First-principles data

r²SCAN gives K2MgC2O6 (space group R-3m) a cell volume per atom of 12 A^3/atom.
rev-vdW-DF2 predicts that PtB (space group P6_3/mmc) has a formation enthalpy of 0.1 eV per atom.
HSE predicts that RbKNaP (space group F-43m) has a formation enthalpy of -0.2 eV per atom.
optB86b-vdW gives Ca2Cu2AsSb (space group P-6m2) (+1.2% biaxial strain in the (10-10) plane) a N(E) within ~0.2 eV of EF of 0.199 states/eV per atom.
HSE gives CuAgMnSbS4 (space group I-4) a formation enthalpy of -0.4 eV per atom.
PET-MAD-S 1.6 (machine-learned potential) predicts that In3GaAlN5 (space group R3m) has a formation enthalpy of -0.4 eV per atom.
GGA-PBEsol predicts that PdIn2 (space group I4/mcm) (+1.6% biaxial strain in the (100) plane, other dimensions held) has an energy relative to the unstrained structure of 6.247 meV/atom and an average in-plane stress (tensile positive) of 2.951 GPa.
GGA-PBEsol predicts that KI2 (space group C2/m) has a highest zone-center phonon frequency of the computed cell of 153.4 1/cm.
HSE gives Ca2RhLiN (space group P4/mmm) a calculated energy band gap of 0.0 eV.
r²SCAN+D3(BJ)-ATM gives Sn2SiS3Se3 (space group P3m1) a formation enthalpy of -0.5 eV per atom.
GGA-PBEsol gives Zr2Al (space group I4/mcm) (on the lattice of Zr2Si) a ρλ product along [001] of 8.716 10⁻¹⁶ Ω m².
PET-MAD-S 1.6 (machine-learned potential) predicts that SrZn2F6 (space group P-31m) has a shear modulus (VRH average) of 26.93 GPa, an E_Hill of 72.07 GPa, a C11 of 115.7 GPa, a C12 of 64.58 GPa, a C13 of 58.19 GPa and a C33 of 85.51 GPa.